DFT results

With HSE06, we obtain for substitutional B complexed with Ni in an interstitial position in Si (lowest-energy configuration for each charge state) (remark: it may have changed its form) a change in formation energy at +2% biaxial strain in the (001) plane in the most favourable orientation (charge -1, Fermi level at the valence band top) of 3 meV.